First-principles data

Au3AgSn3 (R-3) was studied in PET-MAD-S 1.6 (machine-learned potential), where its ΔEf equals -0.04 eV/atom.

Within WC, BaAu2GaSi (P4/nmm) is found to have a D(E) averaged from about 0.2 eV below to about 0.2 eV above EF of 0.451 states/eV per atom.

A (0 1 0) slab of NbRh (P21/m) (thickness t = 11.4 Å) was studied in r2SCAN, where its D(E) averaged from about 0.2 eV below to about 0.2 eV above EF equals 0.930 states/eV per atom.

Within PBEsol, La2RuZn4 (P4/nmm) is found to have a ΔEf of -0.33 eV/atom.

Within r2SCAN, a Pb(Mg) center in BaCa4Mg (P4/mmm) (sublattice concentration 1/4) is found to have a cell parameter a of 4.066 Å, a cell length c of 15.39 Å, an average distance from the dopant site to its 8 nearest neighbors of 3.386 Å and a per-atom volume change ΔV/V0 of -0.736 %.

Within r2SCAN, Mn6FeCo (P4/mmm) is found to have a D(E) averaged from about 0.4 eV below to about 0.4 eV above EF of 1.154 states/eV per atom, a DOS spin polarization near EF of 1.00 % and a max. atomic spin moment ms of 2.930 μ_B.

A (1 0 0) slab of Ga5P2Sb3 (Imm2) (thickness t = 6.2 Å) was studied in r2SCAN, where its ionization potential equals 5.13 eV.

Mg substituting for V in Ca3V2O8 (C2/m) (1 in 8) was studied in PBEsol, where its calculated highest occupied to lowest unoccupied eigenvalue gap equals 0.101 eV.

Po2SO3 (Pn-3m) was studied in rSCAN (remark: doubtful: it includes the strain energy of another functional's geometry), where its E_mix (ref. PoO2 and PoS2, both Fm-3m) equals 393.6 meV/atom.

Within PBEsol, a neutral F(i) center in FrAgGeF6 (P312) (27-atom simulation cell) is found to have a total magnetic moment per cell of 0.999 μ_B and a max. atomic spin moment ms of 0.299 μ_B.

Within HSE06, a (1 0 0) slab of Ag2GeSTe2 (Cmc21) (thickness t = 13.0 Å) is found to have an average nearest-neighbor distance ⟨dNN⟩ of 2.477 Å, a z_max − z_min of the slab's atomic positions of 11.05 Å and a minimum interatomic distance of 2.311 Å.

A (11-20) slab of GaAl3P2As2 (P3m1) (thickness t = 3.9 Å) was studied in HSE06, where its calculated bandgap energy equals 2.77 eV.

A neutral Va(Sn) center in Cu2ZnSnSeTe3 (Cm) (32-atom simulation cell) was studied in LDA, where its D(E) averaged from about 0.4 eV below to about 0.4 eV above EF equals 0.453 states/eV per atom.

A (1 1 0) slab of MnFe3Ni2 (P4mm) (thickness t = 6.0 Å) was studied in HSE12s, where its vacuum work function equals 4.39 eV.

Within r2SCAN, Ni8InAu3Zn4 (Immm) is found to have an average nearest-neighbor distance around In (CN = 12) of 2.649 Å.

The (110) surface of HfNbTi3C5 (I4mm) (8.8 Å film) was studied in HSE06, where its vacuum work function equals 3.97 eV.